| Crystal | Symmetry | System | Functional | Remark | Result |
|---|---|---|---|---|---|
| ordered In0.6Ga0.2Al0.2Sb | Cm, #8 | - | PBEsol+D3(BJ) | doubtful: the k-points may have missed a band edge, or a crossing of bands | computed gap between filled and empty levels 0.017 eV |
| ordered In0.2Ga0.8As | R3m, #160 | - | DFT-PBEsol | - | computed gap between filled and empty levels 0.000 eV |
| MoSTe | P3m1 | Sb substituting for Te (site 3 of 4), 1 in 12 | DFT (LDA) | - | computed gap between filled and empty levels 0.000 eV |
| BaSrMn2O6 | P63/mmc | - | AM05 | not the ground state | computed gap between filled and empty levels 0.081 eV |
| ordered ZrGe0.5Si0.5S | P-4m2, #115 | neutral missing germanium atom (VGe), supercell of 24 atoms | DFT-PBEsol | - | computed gap between filled and empty levels 0.000 eV |
| Ga3In3As5Sb | P3m1, #156 | neutral missing arsenic atom (VAs) (site 2 of 5), supercell of 48 atoms | DFT-PBEsol | doubtful: the moment doesn't fit the electron count, so bands are partly filled on this k-mesh | computed gap between filled and empty levels 0.000 eV |
| In2PAs | Pmn21 | - | AM05 | - | computed gap between filled and empty levels 0.167 eV |
| BiAsO4 | P21/c | neutral H interstitial, 24-atom cell | HSE06@PBE | - | computed gap between filled and empty levels 1.886 eV; net spin moment of the cell 1 μB; largest spin moment on one atom 0.201 μB |
| zinc-blende GeC | F-43m | P substituting for C, 25% P | rSCAN | - | computed gap between filled and empty levels 0.000 eV |
| AlBNP | P3m1, #156 | neutral boron-on-phosphorus antisite defect (BP), supercell of 36 atoms | PBE0 | - | computed gap between filled and empty levels 1.020 eV |
| ordered In0.25Al0.75As | R3m, #160 | tin at the arsenic position (SnAs) (site 4 of 4), Sn doping level: 6.25% | DFT-PBE | doubtful: the moment doesn't fit the electron count, so bands are partly filled on this k-mesh | computed gap between filled and empty levels 0.000 eV |
| Sn4GeSi3 | Pmm2 | As substituting for Si (site 1 of 3), 16.7% As | PBE0 | doubtful: a missing or small moment may come from starting with too little spin, or none | computed gap between filled and empty levels 0.000 eV; net spin moment of the cell 0.000 μB; largest spin moment on one atom 0.000 μB |
| GaB3As3Sb | Pmm2, #25 | neutral missing boron atom (VB) (site 2 of 3), supercell of 32 atoms | SCAN | - | computed gap between filled and empty levels 0.000 eV |
| Hg6Se5Te | P3m1 | - | DFT (r2SCAN) | - | computed gap between filled and empty levels 0.000 eV |
| ordered Mo0.25W0.75S2 | Imm2, #44 | neutral missing tungsten atom (VW) (site 1 of 2), supercell of 24 atoms | HSEsol | doubtful: the moment doesn't fit the electron count, so bands are partly filled on this k-mesh | computed gap between filled and empty levels 0.000 eV; net spin moment of the cell 1.529 μB; largest spin moment on one atom 0.194 μB |
| HfSeTe | - | 2D sheet | hybrid DFT (HSE06) | - | computed gap between filled and empty levels 0.165 eV |
| ordered CdS0.125Se0.875 | Pm, #6 | arsenic at the selenium position (AsSe) (site 6 of 7), As doping level: 14.3% | vdW-DF | - | computed gap between filled and empty levels 0.000 eV |
| ordered Ge0.375Si0.625 | Pm, #6 | arsenic at the germanium position (AsGe) (site 3 of 3), As doping level: 16.7% | BLYP | - | computed gap between filled and empty levels 0.000 eV |
| Zn2Cd4Se3Te3 | Cm, #8 | aluminum at the cadmium position (AlCd) (site 4 of 4), Al doping level: 25% | PBE+SOC | - | computed gap between filled and empty levels 0.000 eV |
| ordered InSb0.5As0.5 | P-4m2, #115 | - | PBE+D3 | - | computed gap between filled and empty levels 0.000 eV |
| ordered Ge0.5Sn2.5N4 | F-43m, #216 | antimony at the tin position (SbSn) (4-fold site), Sb doping level: 20% | DFT (LDA) | - | computed gap between filled and empty levels 0.000 eV |
| ordered In0.5Ga0.5Sb | P3m1, #156 | lead at the gallium position (PbGa) (site 1 of 3), Pb doping level: 11.1% | DFT-PBEsol | - | computed gap between filled and empty levels 0.000 eV |
| ZnBeO2 | I-42d, #122 | gold at the zinc position (AuZn), site fraction 1/10 | PBE0@PBE | - | computed gap between filled and empty levels 2.258 eV; net spin moment of the cell 1 μB; largest spin moment on one atom 0.393 μB |
| Cd2PI | P3m1, #156 | - | PBE+D3 | - | computed gap between filled and empty levels 0.164 eV |
| Al2InSb3 | P3m1, #156 | neutral indium-on-antimony antisite defect (InSb) (next to 3 Al and 1 In), supercell of 24 atoms | LAK | - | computed gap between filled and empty levels 0.000 eV |
| K2Sb2ZrS6 | P-3 | neutral S-on-Sb antisite, 33-atom cell | HSE06@PBE | - | computed gap between filled and empty levels 1.002 eV; net spin moment of the cell 1 μB; largest spin moment on one atom 0.164 μB |
| wurtzite InN | P63mc, #186 | neutral carbon interstitial defect (C_i), supercell of 36 atoms | DFT-PBEsol | - | computed gap between filled and empty levels 0.000 eV |
| ordered GaAs0.8Sb0.2 | Cm, #8 | neutral missing gallium atom (VGa) (site 3 of 5), supercell of 30 atoms | WC | - | computed gap between filled and empty levels 0.000 eV |
| Nb2CO2Se | P21, #4 | - | DFT-PBE | - | computed gap between filled and empty levels 0.055 eV |
| Ag2O | P42/nnm, #134 | zinc at the silver position (ZnAg), biaxial ε∥ = -0.8% on (001), doping level 1/16 | DFT-PBEsol | - | computed gap between filled and empty levels 0.000 eV |
| ordered W0.5Mo0.5O3 | P4mm, #99 | - | DFT-PBE | - | computed gap between filled and empty levels 0.189 eV |
| Mo4SSe7 | P3m1 | neutral Mo vacancy (site 3 of 4), 36-atom cell | r2SCAN+D3(BJ) | doubtful: the moment doesn't fit the electron count, so bands are partly filled on this k-mesh | computed gap between filled and empty levels 0.000 eV |